DFT results

Compound & Symmetry & Case & Functional & Remark & Result \\
\hline
clean (111) surface of rhodium & - & surface Rh atom (bonded to 9 Rh, and to Cl and Mo of the adsorbate; 0.1 Å above the adsorbate-free surface's top heavy atom; one of 2 alike) beside the adsorbed product of the step MoOCl4 → MoOCl3* + Cl*, coverage 1.01 per nm² & r2SCAN on r2SCAN+rVV10 geometries & the product may have lower forms & ground-state partial charge on Rh from Bader analysis 0.04 e; final-state Bader charge of Rh, including the core-hole charge -0.08 e; range of initial-state Rh 3d5/2 core-level shifts among like atoms (max − min) 0.14 eV \\
Rh interstitial in a-CaMgSi$_2$O$_6$ & - & charge +1, mean over cells' lowest sites & r²SCAN & a learned potential made the glass & net Bader charge of Rh 0.54 e; total spin magnetic moment 1 μ_B \\
tetragonal N$_2$TaTi & No. 141 & Rh diffusing interstitially, an ordered alloy & r²SCAN & - & net Bader charge of the Rh atom in the transition state -0.22 e; transition-state rhodium magnetic moment 0 μ_B; relaxation volume at the saddle point 24.3 Å3; minimum Rh-N distance at the transition state 1.95 Å; minimum Rh-Ti distance at the transition state 2.07 Å; minimum Rh-Ta distance at the transition state 2.35 Å \\
Rh interstitial in a-Zr$_2$Al$_2$O$_7$ & - & charge +1, mean over cells & r²SCAN & a learned potential made the glass & Bader charge of rhodium (Rh) at the beginning of the diffusion hop 0.48 e; total magnetic moment in the initial state of migration 0.0 μ_B; shortest interatomic distance to Rh in the initial state of migration 2.03 Å; strain energy of the glass in the initial state of migration 1.82 eV \\